Compound	Functional	Length of the breaking C-H bond in the transition state [angstrom]	Absolute value of the transition-state imaginary frequency, frozen slab [cm-1]	Total net Bader charge of the adsorbed species in the TS geometry [e]	Change in forward activation energy on including zero-point energy [eV]
loss of H from cyclo[C(C(C)(CH$_{2}$))CCHC(CH$_{3}$)(O)CHCH]* to the surface, giving cyclo[C(C(C)(CH$_{2}$))CCC(CH$_{3}$)(O)CHCH]* + H*, on Ru(10-11)	rev-vdW-DF2	1.67	875	-1.95	-0.15